rhombohedral BiSbSe₂Te (space group R3m), 2D sheet, 1-layer slab
functional: rev-vdW-DF2
mh* (harmonic average over directions): 0.467 m0

monoclinic Ca₄Mg₂As₂BiSb (space group Cm)
functional: DFT (r2SCAN)
mh* (harmonic average over directions): 0.473 m0
Ca₂MgAsSb–Ca₂MgAsBi mixing energy (Cmc21 endmembers as reference): 0.572 meV atom⁻¹

monoclinic At₂Br (space group C2), 2D sheet, 3 ML
functional: r2SCAN+D3(BJ)
mh* (harmonic average over directions): 1.100 m0

monoclinic Mg₂Ge₂PSb₃ (space group C2)
functional: mTASK
mh* (harmonic average over directions): 0.222 m0

rhombohedral InAl₄P₄As (space group R3m)
functional: HLE16
mh* (harmonic average over directions): 0.428 m0

orthorhombic SrCrMn₂F₈ (space group Cmmm)
functional: r2SCAN+rVV10
remark: not the ground state; doubtful
mh* (harmonic average over directions): 3.393 m0

In2SiS3 (space group P-1), sheet, 1 layer
functional: rVV10
mh* (harmonic average over directions): 1.698 m0

monoclinic gallium monochloride (space group C2/m), 2D sheet, 2 ML
functional: rVV10
mh* (harmonic average over directions): 0.047 m0

triclinic Sn₂SiGeS₄Se₄ (space group P1̄)
functional: HSE12
mh* (harmonic average over directions): 0.425 m0

stibnite antimony trisulfide
functional: r2SCAN+D3(BJ)
mh* (harmonic average over directions): 0.639 m0

monoclinic Ca₂PbBr₆ (space group C2/m), 2D sheet, 1-layer slab
functional: r2SCAN+D3(BJ)
remark: doubtful
mh* (harmonic average over directions): 1.743 m0

cubic KNaMnH₆ (space group F4̄3m)
functional: mTASK
remark: doubtful
mh* (harmonic average over directions): 2.439 m0

Cd4As7P (space group P1)
functional: mTASK
remark: doubtful
mh* (harmonic average over directions): 0.610 m0

orthorhombic Al₅P₂As₃ (space group Imm2)
functional: WC
mh* (harmonic average over directions): 0.397 m0

tetragonal silicon diselenide (space group P4̄m2)
functional: DFT-LDA
remark: doubtful
mh* (harmonic average over directions): 0.730 m0

KNaLa2Sn4O12 (space group I4/mmm)
functional: DFT (PBEsol)
remark: doubtful
mh* (harmonic average over directions): 1.867 m0

orthorhombic RbLiBr₂ (space group Immm)
functional: DFT (r2SCAN)
remark: doubtful
mh* (harmonic average over directions): 1.221 m0

Cs2HfBr2Cl3I (space group Fmm2)
functional: vdW-DF-cx
mh* (harmonic average over directions): 0.764 m0
Cs₂HfBr₅I–Cs₂HfCl₅I mixing energy (I4mm endmembers as reference): 3.195 meV atom⁻¹

monoclinic bismuth pyrotitanate (space group C2/m)
functional: r2SCAN+D3(BJ)
remark: doubtful: it relaxed to a cell whose proportions differ from the given one's by over 8%
mh* (harmonic average over directions): 1.439 m0

triclinic Ba₂PN₃ (space group P1̄)
functional: DFT (PBEsol)
remark: doubtful
mh* (harmonic average over directions): 1.514 m0

Ca2H3F (space group Pmc21)
functional: SCAN
remark: doubtful
mh* (harmonic average over directions): 2.408 m0

monoclinic Li₈SrCaBi₄ (space group P2/m)
functional: LDA (VWN)
mh* (harmonic average over directions): 0.168 m0

monoclinic Mo₂S₂SeTe (space group Cm), 2D sheet, 1-layer slab
functional: rev-vdW-DF2
remark: doubtful
mh* (harmonic average over directions): 0.729 m0

Bi3Sb3S4Te5 (space group P1)
functional: rVV10
mh* (harmonic average over directions): 0.331 m0